Simulation summary

formula, space group, functional, plasma frequency [eV], rms Fermi velocity [×10⁵ m/s], resistivity times mean free path [×10⁻¹⁶ Ω m²], lowest plasma frequency [eV], highest plasma frequency [eV], resistivity times mean free path along best axis [×10⁻¹⁶ Ω m²]
orthorhombic Hf₂PdZnGe₂, Pmc2₁, DFT (r2SCAN), 2.62, 2.65, 20.5, 2.46, 2.81, 18.0
hexagonal LaYRh₄In₂, P6̄m2, DFT (r2SCAN), 3.44, 4.28, 19.9, 2.95, 3.67, 18.8